Simulation summary

Compound  Symmetry  System  Method  N(E) within ~0.4 eV of E_F [states/eV per atom]
infinite-layer SrCuO2  P4/mmm  Rh substituting for Sr, 1 in 8  DFT (r2SCAN)  0.219